1. a-SiO2 slab with 4.1 surface OH per nm², reaction O-H* + Ru(EtCp)2 → O-Ru(EtCp)* + EtCpH (Ru(EtCp)2 = bis(ethylcyclopentadienyl)ruthenium) at a full inhibitor layer of bis(dimethylamino)dimethylsilane (bound by SiMe2(NMe2)2 + H* → SiC4H12N* + C2H7N; 2.1 per nm²), less one molecule per cell,, 1.45 nm² cell, gas at 10 Pa: transition-state theory on rev-vdW-DF2//r²SCAN+rVV10 (remark: not checked against measurements; one patch of a glass that a learned potential made; the reference layer relaxed to a lower form; the slab has a lower form; with estimated vibrations) log10(net TOF / s⁻¹) at 150 °C, without competing reactions -21.1, log10(net TOF / s⁻¹) at 250 °C, without competing reactions -16.9, log10(net TOF / s⁻¹) at 350 °C, without competing reactions -14.7
2. amorphous HfO2 with 6.7 OH per nm², Hf(NO3)4 adsorbed on a full inhibitor layer of acetic acid (bound by AcOH + OH* → C2H3O2* + H2O; 6.7 per nm²), 1.19 nm² cell: transition-state theory on rev-vdW-DF2//r²SCAN+rVV10 (remark: not checked against measurements; one patch of a glass that a learned potential made; with estimated vibrations) molecular desorption activation energy from the local Arrhenius slope at 250 °C 1.38 eV, log10(k_des/s⁻¹) for molecular desorption at 150 °C 3.3, log10(k_des/s⁻¹) for molecular desorption at 250 °C 6.5, log10(k_des/s⁻¹) for molecular desorption at 350 °C 8.6
3. pristine (100) surface of TiN, bis(ethylcyclopentadienyl)ruthenium adsorbed on a full inhibitor layer of benzaldehyde (bound by benzaldehyde → benzaldehyde*; 2.2 per nm²), less one molecule per cell,, 1.78 nm² cell: rev-vdW-DF2//r²SCAN+rVV10 (remark: not checked against measurements) molecular adsorption energy (negative if bound) -1.36 eV
4. clean Cu(111), TiI4 adsorbed on a full inhibitor layer of aniline (bound by aniline → C6H6N* + ½ H2; 5.4 per nm²), less one molecule per cell,, 1.48 nm² cell, gas at 10 Pa: transition-state theory on rev-vdW-DF2//r²SCAN+rVV10 (remark: not checked against measurements; with estimated vibrations) log10 of the equilibrium fractional coverage of the molecular (non-dissociated) precursor state at 400 °C, ignoring its reactions -11.2
5. bare W(110), (cyclopentadienyl)tris(dimethylamido)hafnium adsorbed on a full inhibitor layer of benzenethiol (bound by PhSH → C6H5S* + ½ H2; 2.0 per nm²), less one molecule per cell,, 1.48 nm² cell: r²SCAN+rVV10 (remark: not checked against measurements) molecular adsorption energy (negative if bound) -2.40 eV
6. clean Ru(0001), H2O adsorbed on a full inhibitor layer of methanesulfonic acid (bound by MeSO3H → CH3SO3* + ½ H2; 5.7 per nm²), 1.57 nm² cell, gas at 10 Pa: transition-state theory on optB88-vdW//r²SCAN+rVV10 (remark: r2SCAN+rVV10 missed its lab check on layers' densities and losses; the reference surface relaxed to a lower form) log10 of the equilibrium fractional coverage of the molecular (non-dissociated) precursor state at 250 °C, ignoring its reactions -6.1
7. Si(100)-(2×1), with one H on each dimer atom, carrying the product of Si-H* + Ru(tmm)(CO)3 → Si-Ru(CO)3(tmm·H)*, H2 adsorbed, 1.18 nm² cell: transition-state theory on r²SCAN+rVV10 (remark: not checked against measurements; the precursor's own reaction is doubtful) lg(A/s⁻¹) for desorption of the undissociated molecule, T = 250 °C 11.8, log10(k_des/s⁻¹) for molecular desorption at 150 °C 12.4, log10(k_des/s⁻¹) for molecular desorption at 250 °C 12.3, log10(k_des/s⁻¹) for molecular desorption at 350 °C 12.2, log10(k_des/s⁻¹) for molecular desorption at 450 °C 12.1